formula & symmetry & functional & result \\
\hline
monoclinic Sr3CaIr & No. 15 & r²SCAN+rVV10 & (ρλ)_max (worst transport axis) 43.4 ×10⁻¹⁶ Ω m² \\
tetragonal Au5GaSb & No. 123 & r2SCAN & (ρλ)_max (worst transport axis) 15.5 ×10⁻¹⁶ Ω m² \\
tetragonal Ba2Au3Ga4Al & No. 115 & r2SCAN & (ρλ)_max (worst transport axis) 36.1 ×10⁻¹⁶ Ω m² \\
TaNbW2 & P4/mmm & r2SCAN & (ρλ)_max (worst transport axis) 6.98 ×10⁻¹⁶ Ω m² \\
orthorhombic Sc6Ir5Au & No. 65 & r2SCAN & (ρλ)_max (worst transport axis) 25.1 ×10⁻¹⁶ Ω m²; degree of spin polarization of the current 27 % \\
tetragonal La2Rh4CuGa3 & No. 115 & r2SCAN & (ρλ)_max (worst transport axis) 47.2 ×10⁻¹⁶ Ω m² \\
orthorhombic Zr3Nb3Ru10B4 & No. 38 & r2SCAN & (ρλ)_max (worst transport axis) 48.9 ×10⁻¹⁶ Ω m² \\
monoclinic La3FeC4 & No. 12 & r2SCAN & (ρλ)_max (worst transport axis) 42.9 ×10⁻¹⁶ Ω m²; degree of spin polarization of the current -33 % \\